DFT results

Q: What does r2SCAN+rVV10 give for NaCl-type ErBi?
A: The interband ε2 (0.5 eV) is 8.8, the interband ε2 (0.75 eV) is 2.2, the interband ε2 (1 eV) is 6.1, the interband ε2 (1.25 eV) is 15, the interband ε2 (1.5 eV) is 14 and the interband ε2 (2 eV) is 13.

Task: estimate the DFT (r2SCAN) result for Ti2NbAu (P4/mmm).
Answer: reflectance (450 nm) 52 %, reflectance (550 nm) 55 %, reflectance (633 nm) 60 % and reflectance (650 nm) 61 %

Q: What does r2SCAN+rVV10 give for Rb2VTe2S (P-1)?
A: The calculated least direct gap with spin-orbit coupling is 0.92 eV.

Task: estimate the DFT (r2SCAN) result for tetragonal Sr2PtAu3Sn4 (P-4m2, no. 115).
Answer: states at the Fermi level per eV per atom of its element (Sr 4d) 0.42, states at the Fermi level per eV per atom of its element (Pt 5d) 0.38, states at the Fermi level per eV per atom of its element (Au 5d) 0.11, states at the Fermi level per eV per atom of its element (Sn 5s) 0.084 and states at the Fermi level per eV per atom of its element (Sn 5p) 0.50